Simulation summary

α-cristobalite SiO2(101) with 4.9 single silanols per nm², band of the antisymmetric Hf-Cl stretch of Cl bonded to Hf (mixed with the skeletal bend at Hf bonded to two Cl and three O; 2 modes per cell) at the reacting site after the step O-HfCl3* + iPrOH → O-HfCl2(OiPr)* + HCl (earlier: HfCl4 binds at O-H and loses Cl as HCl), 1.6 nm² cell by rev-vdW-DF2 (remark: not checked against measurements; the product may have lower forms; less sure, as it couples to atoms that were held) → IIR per cell (E ⊥ surface) 10 km/mol